Computed values

1. F (R-3m), at 4.5 GPa: HSE06+D3 softest optical mode frequency at q = 0 (negative if unstable) 25.47 cm^-1